Simulation summary

When the band of the antisymmetric Mo-Cl stretch of Cl bonded to Mo (the lower in wavenumber of 2 such; one mode per cell) at the reacting site before the step O-MoCl4* + AlEt3 → O-MoEtCl3* + AlEt2Cl (earlier: MoCl5 binds at O-H and loses Cl as HCl) on SiO2(101) (α-cristobalite, 4.9 single silanols/nm²) (computational cell 1.6 nm² in area) is calculated with r2SCAN+rVV10 (remark: such values missed their lab check in r2SCAN+rVV10; less sure, as it couples to atoms that were held), the harm. freq. is 376 1/cm. We ran DFT-PBEsol on the band of the Si-H stretch of SiH bonded to three Si (2 modes per cell) at the reacting site after the step SnH4(g) → SnH3* + H* (at two bonded surface atoms (bare Si and bare Si)) on otherwise H-covered Si(110) (1.3 nm² cell) (remark: the product may have lower forms) and found that its intensity-weighted average harmonic wavenumber is 2087 1/cm. When the H-La pair (H_i–La_Hf) in monoclinic hafnium oxide [#14] (charge -2, C1 symmetry, local vibrational mode: the 2nd highest of 3) is calculated with PBEsol at r2SCAN's lattice, the harmonic vibrational frequency (96-site supercell, single k-point) is 1223 1/cm. When the band of the umbrella of CH3 bonded to C (mixed with the antisymmetric deformation of CH3 bonded to C; the higher in wavenumber of 2 such; one mode per cell) at the reacting site before the step Et* + H* → C2H6 (earlier: C2H6 dissociates at a bond to H) on pristine Mo(110) (computational cell 1.1 nm² in area) is calculated with DFT-PBEsol (remark: such values missed their lab check in r2SCAN+rVV10), the harm. freq. is 1557 1/cm. We ran DFT-PBEsol on the band of the O-H stretch of OH bonded to Ga (one mode per cell) at the reacting site before the step O-H* + HfCl4 → O-HfCl3* + HCl on a-InGaZnO4 with 6.9 surface OH sites per nm² (computational cell 1.2 nm² in area) (remark: such values missed their lab check in r2SCAN+rVV10; one small patch, and a learned potential made the glass) and found that its harm. freq. is 3717 1/cm. When the band of the rock of CH3 bonded to Si (the 3rd highest in wavenumber of 3 such; one mode per cell) at the reacting site after the step Ge-H* + SiMe3(NMe2) → Ge-SiMe3* + HNMe2 on H-terminated Ge(111) (one H per surface Ge atom) (computational cell 1.2 nm² in area) is calculated with r2SCAN+rVV10 (remark: the product may have lower forms), the harm. freq. is 683 1/cm and the harmonic freq. (deuterated, H → D) is 512 1/cm. We ran rev-vdW-DF2 on the band of the Ge-H stretch of GeH bonded to Ge and two Si (one mode per cell) at the reacting site before the step Si-H* + Hf(NEtMe)4 → Si-Hf(NEtMe)3* + HNEtMe on dimerized 2×1 (100) surface of Si0.5Ge0.5 with one hydrogen atom chemisorbed on each dimer atom (computational cell 1.2 nm² in area) (remark: one random arrangement of the alloy) and found that its harm. freq. is 1976 1/cm. We ran PBEsol at r2SCAN's lattice on N on O's site next to a vacancy of Al in rhombohedral LaAlO3 [R-3c] (charge +2, C1 symmetry, local vibrational mode: the highest of 3 found about its light atoms) (remark: its lab check passed, but had no case like this) and found that its harm. freq. is 1229 1/cm. We ran DFT-r2SCAN on the N-Ge pair (NO–GeLa) in hexagonal lanthanum oxide [#164] (charge +2, at a 4-fold site of O, C1 symmetry, further mode above the host's phonon bands: the only one calculated, largest on an O with 1 Ge, 3 La, 5 O and 1 N as neighbours) (remark: the defect has a further local mode, which wasn't calculated) and found that its harm. freq. is 706 1/cm. We ran RPBE at r2SCAN's lattice on C on O's site next to Sr on Hf's site in HfZrO4 [Pc] (polar orthorhombic phase, Hf and Zr in alternate (001) planes, charge -1, at a 3-fold site of O, C1 symmetry, local vibrational mode: the highest of 2, mainly a stretch of O-C) (remark: its lab check passed, but had no case like this) and found that its harm. freq. is 861 1/cm. When the band of the C-C stretch of CH bonded to two C and Ru (mixed with the bend of CH bonded to two C and two Ru; bend of CH bonded to two C and Ru; the 2nd highest in wavenumber of 3 such; one mode per cell) at the reacting site after the step RuCp2 → C10H9Ru* + H* (RuCp2 dissociates at a C-H bond of a ring) on Ru(0001) with 0.25 ML of O in hcp hollows, (2×2) (computational cell 1.0 nm² in area) is calculated with rev-vdW-DF2 (remark: such values missed their lab check in r2SCAN+rVV10; the product may have lower forms), the harm. freq. is 1296 1/cm. We ran PBEsol at r2SCAN's lattice on the P-La pair (PSi–LaHf) in hafnium silicate [#141] (charge 0, C2v symmetry, local vibrational mode: the only one) (remark: its lab check passed, but had no case like this; may lie within the host's longitudinal optical band) and found that its harm. freq. is 1117 1/cm.